DFT results

At the optB88-vdW//r²SCAN+rVV10 level, the reaction Mo(MeCp)(CO)2(NO) → O* + C8H7MoNO2* (Mo(MeCp)(CO)2(NO) = dicarbonyl(methylcyclopentadienyl)(nitrosyl)molybdenum) on bare C54-TiSi2(001) (1.57 nm² cell) (remark: r2SCAN+rVV10 missed its lab check on barriers; other bonds change too; the slab has a lower form) shows a TS energy relative to separated reactants of -4.13 eV.
At the LAK on r²SCAN geometries level, a Ga atom (bonded to 4 O; to 5 O without the defect; 2.82 Å from the defect) at interstitial H (charge -1; as H on metal; nearest metals Ga at 1.5 Å, Ga at 2.2 Å, Ga at 2.8 Å, Ga at 3.1 Å and Ga at 3.7 Å) in amorphous In-Ga oxide (In:Ga = 1:2) (remark: such values missed their lab check; a learned potential made the glass; usually not the lowest form at this charge; includes a lasting rearrangement of the glass; the sign means little, as η is near 1) shows a C_Q (e²qQ/h) of ⁷¹Ga of 27.0 MHz.
At the PBEsol level, 1L α-In2Se3 (at +2% biaxial strain, in a form with sixfold metals and the middle anion moved along a lattice vector, on the polar form's lattice) (remark: not checked against measurements) shows an energy relative to the polar phase of 51.68 meV per 5-atom cell.
At the r²SCAN-D4//ωB97X-D3(BJ) level, the reactant complex of the gas-phase oxygen transfer MoO3 + CO → MoO2 + CO2 (S = 0) (remark: not checked against measurements) shows a H_rel (298 K, separated reactants as zero) of -130.3 kJ/mol.
According to r²SCAN+rVV10, the etch step (*Ge)2(*SiH)Ge(OH) + H2O(g) → (*Ge)2Ge(OH)2 + *SiH2 (H2O breaking the Ge-Si dimer bond) on (100)-(2×1) Si0.5Ge0.5 with one H on each dimer atom (1.22 nm² surface cell) (remark: not checked against measurements; one random arrangement of the alloy) has an energy of adsorption before the reaction step (negative if bound) of -0.50 eV and a reaction energy referenced to the separated reactants of -0.41 eV.
At the HSE06 on r²SCAN geometries level, an H atom (of a hydroxyl; nearest O at 1.021 and 1.52 Å; its O has Zn at 2.00 Å (which has 3 O), Zn at 2.01 Å (4 O), Zn at 2.02 Å (4 O)) at interstitial H (charge -1; as a hydroxyl; nearest metals Zn at 2.4 Å, Zn at 2.5 Å, Zn at 2.5 Å, Zn at 2.6 Å and Zn at 2.7 Å) in amorphous In-Zn-O with In:Zn = 1:5 (remark: such values missed their lab check, which had only other elements; a learned potential made the glass; metals trap two of the electrons, and in HSE06 such forms are almost never as stable as charge +1; includes a lasting rearrangement of the glass) shows a ²H quadrupolar coupling constant (C_Q) of 0.145 MHz and a quadrupolar asymmetry of 0.10.
At the r2SCAN level, a freestanding 0.87-nm-diameter nanowire oriented along the [100] direction of cubic elemental silver (Ag) (Fm-3m) (14 atoms per unit cell) (remark: this method missed its lab check on elements' work functions) shows a work function Φ of 3.88 eV.
At the RPBE level, Ti substituting for Cu at the Σ5 (310)[001] symmetric tilt grain boundary in θ-CuAl2 (one solute atom per 0.91 nm²) (remark: not checked against measurements; a lower, rearranged form isn't counted) shows a Rice-Wang ΔW_sep per solute, most favorable free-surface site on either side of the fracture (< 0 embrittling) of 0.02 eV.